Mg6STeSe4 [C2/m] | r²SCAN | mean atomic volume 20.9 Å3/atom
ZnPt2Fe [P4/mmm] | r²SCAN | mean atomic volume 14.0 Å3/atom
Ta2RuCoSi2 [R-3m] | PBEsol | mean atomic volume 15.9 Å3/atom
VCoO4 [C2/m] | PET-OMat-S (machine-learned potential) | mean atomic volume 11.0 Å3/atom
VTiC2 [P6_3/mmc] | PBEsol | mean atomic volume 9.3 Å3/atom
Sc4CN [C2/m] | r2SCAN+D3(BJ) | mean atomic volume 16.5 Å3/atom
Li2RbF3 [I4/mmm] | r²SCAN | mean atomic volume 12.1 Å3/atom
CuMgSiO4 [Imma] | MACE-MPA-0 (machine-learned potential) | mean atomic volume 9.9 Å3/atom